Computed values

Q: What does r²SCAN give for BaSrV2O6 [P4/mmm]?
A: The maximum local magnetic moment is 0.83 μB, the μ_0M_s is 0.20 T, the absolute value of the spin polarization at EF is 100 % and the E(lowest non-FM order) − E(FM) is 8 meV per magnetic atom.

Task: estimate the r²SCAN result for Fe2Ni [Cmcm, No. 63].
Answer: maximum local magnetic moment 3.05 μB, μ_0M_s 2.20 T, absolute value of the spin polarization at EF 34 % and E(lowest non-FM order) − E(FM) 97 meV per magnetic atom

Q: What does r2SCAN+U+rVV10 give for Mg3NiO4 [I4/mmm, No. 139]?
A: The maximum local magnetic moment is 1.66 μB, the μ_0M_s is 0.00 T and the E(lowest non-FM order) − E(FM) is -95 meV per magnetic atom.

Q: What does r²SCAN give for rock-salt americium monoxide (remark: the magnetic order is undecided)?
A: The maximum local magnetic moment is 6.02 μB, the μ_0M_s is 0.00 T, the absolute value of the spin polarization at EF is 0.00 % and the E(lowest non-FM order) − E(FM) is -3 meV per magnetic atom.

Task: estimate the r²SCAN result for Li4PdGeTe [R3m, No. 160] (remark: the magnetic order is undecided).
Answer: maximum local magnetic moment 0.12 μB, μ_0M_s 0.04 T and absolute value of the spin polarization at EF 12 %

Q: What does r²SCAN give for eta-Zr3V3O?
A: The maximum local magnetic moment is 0.95 μB, the μ_0M_s is 0.10 T and the absolute value of the spin polarization at EF is 28 %.

Q: What does r2SCAN+U give for FeV3O8 [P1, No. 1]?
A: The maximum local magnetic moment is 3.95 μB, the μ_0M_s is 0.29 T and the E(lowest non-FM order) − E(FM) is -35 meV per magnetic atom.

Q: What does r²SCAN give for Nd4NiSi3O13 [P63] (remark: 4f moments left out; the magnetic order is undecided)?
A: The maximum local magnetic moment is 1.71 μB, the μ_0M_s is 0.09 T and the E(lowest non-FM order) − E(FM) is 0.0 meV per magnetic atom.

Q: What does r²SCAN give for Mg4Ni6Ge2AsO16 [R3m, No. 160] (remark: the magnetic order is undecided)?
A: The maximum local magnetic moment is 1.56 μB, the μ_0M_s is 0.00 T, the absolute value of the spin polarization at EF is 0.00 % and the E(lowest non-FM order) − E(FM) is -27 meV per magnetic atom.

Q: What does r2SCAN+U give for LaBiFe2O6 [R3, No. 146]?
A: The maximum local magnetic moment is 3.93 μB, the μ_0M_s is 0.00 T and the E(lowest non-FM order) − E(FM) is -234 meV per magnetic atom.

Q: What does r2SCAN+rVV10 give for TlAgMn3Te4 [Ima2, No. 46]?
A: The maximum local magnetic moment is 4.28 μB, the μ_0M_s is 0.00 T and the E(lowest non-FM order) − E(FM) is -250 meV per magnetic atom.

Q: What does r2SCAN+U give for (H3O)Mn7FeO16 [P1, No. 1]?
A: The maximum local magnetic moment is 3.89 μB, the μ_0M_s is 0.00 T and the E(lowest non-FM order) − E(FM) is -28 meV per magnetic atom.

Q: What does r2SCAN+rVV10 give for Ba3Sb [C2/m, No. 12] (remark: the magnetic order is undecided)?
A: The maximum local magnetic moment is 0.14 μB, the μ_0M_s is 0.06 T and the absolute value of the spin polarization at EF is 89 %.

Q: What does HSE06 give for molybdenum(III) oxide [R-3c, No. 167]?
A: The maximum local magnetic moment is 1.07 μB and the μ_0M_s is 0.00 T.

Task: estimate the r²SCAN result for Fe2Al [P-3m1, No. 164].
Answer: maximum local magnetic moment 2.55 μB, μ_0M_s 1.52 T, absolute value of the spin polarization at EF 15 % and E(lowest non-FM order) − E(FM) 110 meV per magnetic atom

Task: estimate the r²SCAN result for Co2Zn [I4/mmm, No. 139].
Answer: maximum local magnetic moment 1.91 μB, μ_0M_s 1.18 T, absolute value of the spin polarization at EF 66 % and E(lowest non-FM order) − E(FM) 5 meV per magnetic atom